DFT results

Formula	Space group	Functional	Remark	InGa5Se5S–InAl5Se5S mixing energy (Cm endmembers as reference) [meV/atom]
GaAl4InSe5S	Cm	HSE06+D3(BJ)	doubtful: it includes the strain energy of another functional's geometry	-8.449